Simulation summary

Task: estimate the r²SCAN+rVV10 result for the SnCdGeAsP(101) surface (P1, No. 1).
Answer: γ_surf 0.8 J/m^2

Q: What does r²SCAN+rVV10 give for LiKSi2O5 (P21, No. 4)?
A: The calculated density is 2.63 g/cm³, the energy relative to competing phases is -9 meV atom⁻¹ and the cohesion energy is 5.77 eV atom⁻¹.

Q: What does r2SCAN meta-GGA give for AgKCO3 (Ibca, No. 73)?
A: The calculated density is 3.99 g/cm³, the energy relative to competing phases is -43 meV atom⁻¹ and the cohesion energy is 4.72 eV atom⁻¹.
In the lab, AgKCO3 (phase not stated) shows a density of 3.769 g/cm³.

Q: What does HSE06 hybrid DFT give for Ca2Hf3O8 (C2/m)?
A: The average volume per atom is 14 Å^3/atom.

Task: estimate the r2SCAN meta-GGA result for Sc2CuGa8 (P4/mmm).
Answer: total magnetic moment per atom 0.0 μB/atom

Q: What does r²SCAN+rVV10 give for Ag2SiTe3 (Cc, No. 9)?
A: The heat of formation is -0.1 eV atom⁻¹.

Task: estimate the a constant relaxation time in r²SCAN with spin-orbit coupling result for InSbSe (Pbam, No. 55) (temperature: 300, doping: 20).
Answer: Seebeck coefficient at room temperature and an electron concentration of 10²⁰ cm⁻³ in the constant relaxation time approximation -44 μV/K and Seebeck coefficient at room temperature and a hole concentration of 10²⁰ cm⁻³ in the constant relaxation time approximation 126 μV/K

Q: What does r2SCAN meta-GGA give for the SnBa2(001) surface (Pnma, No. 62)?
A: The ΔE_ads of undissociated H2O at the r²SCAN level is -0.90 eV.

Q: What does r2SCAN meta-GGA give for the (100) surface of ZrTa3C4 (I4/mmm)?
A: The γ_surf is 1.7 J/m^2.

Task: estimate the r2SCAN meta-GGA result for the ZnPrRbSe3(130) surface (Cmcm, No. 63).
Answer: γ_surf 0.3 J/m^2

Q: What does r2SCAN meta-GGA give for the Sn2CuPt(11-20) surface (P-3m1, No. 164)?
A: The work function Φ is 4.6 eV.

Task: estimate the r²SCAN+rVV10 result for ordered DySe0.5S0.5 (R3m, No. 160).
Answer: average volume per atom 22 Å^3/atom